Computed values

Q: What does r²SCAN give for ordered Cd₀.₅Hg₀.₅Se₀.₅Te₀.₅ [No. 25] (+2% biaxial strain in the (010) plane)?
A: The maximum distance from Hg to its first-shell neighbors is 2.833 Å and the out-of-plane strain ε⊥ for the (010) orientation is -1.803 %.

Task: estimate the r2SCAN+rVV10 result for MnNb2S4Se2 [P3m1] (no spin).
Answer: calculated E_gap 0.00 eV

Q: What does PET-OMat-S (machine-learned potential) give for Au₃NbS₃Se [No. 160]?
A: The bulk modulus B is 34 GPa.

Q: What does GGA-PBEsol give for fct FePt?
A: The local orbital moment on the most magnetic species is 0.062 μB.

Q: What does r2SCAN+D3(BJ)-ATM+SOC give for K₃Tl₃H₄F₂ [No. 5]?
A: The calculated E_gap is 0.00 eV.

Task: estimate the AK13 result for B₇NP₆ [No. 119].
Answer: calculated smallest direct gap 1.281 eV

Task: estimate the r²SCAN result for Co₂Pt [No. 63] (spins up-up-down-down).
Answer: magnetization M 0.00 Bohr magnetons per atom

Task: estimate the BEEF-vdW result for PtCu₃Al₆ [No. 156].
Answer: DOS within ~0.2 eV of EF 0.304 states/eV per atom

Task: estimate the CHGNet 0.3.0 (machine-learned potential) result for LuNi₂TaO₆ [No. 146] (remark: without LO-TO splitting).
Answer: highest-frequency Γ mode without LO–TO splitting 685 cm⁻¹

Q: What does HSE06+D3(BJ) give for HfTiSSe2Te [Pm] (+4.5% shear strain between [001] and [010]) (remark: doubtful: the cells may differ in a second way, such as a distortion that only some of them made, so their differences needn't come from the stated change)?
A: The calculated E_gap is 0.26 eV.

Task: estimate the HSE result for BaSrCuAsO [No. 6] (Pm order with 64% unlike pairs) (remark: doubtful: a label or description may not fit the structure that was computed).
Answer: calculated E_gap 1.31 eV

Task: estimate the HSE result for LaSm₃N₄ [No. 221] (-1.2% uniaxial strain along [110]).
Answer: magnetization M 1.88 Bohr magnetons per atom